DFT results

HSE06 ΔSCF on r²SCAN+rVV10 geometries run on α-cristobalite SiO2(101) with 4.9 single silanols per nm², C atom (in a molecule with no bond to the surface; bonded to 3 H and C; one of 3 alike) of intact adsorbed tBuOH, coverage 0.61 per nm² (remark: not checked against measurements) finished: core-level C 1s binding-energy shift (relative to C bonded to 3 H and C in gaseous tBuOH) = 0.14 eV